Computed values

MACE-MPA-0 (machine-learned potential) run on Y2CoMnO6 in No. 187 finished: V/N = 12.9 A^3/atom
PET-OMat-S (machine-learned potential) run on PtCoSi2 in Pmc21, +1.2% uniaxial strain along [100] finished: V/N = 13.5 A^3/atom